Simulation summary

DFT-r2SCAN predicts that an Ir_Hf center in tetragonal HfO₂ [P4₂/nmc] (remark: this charge state isn't settled) has a Bader charge of the Ir atom in charge state -3 of 0.48 e.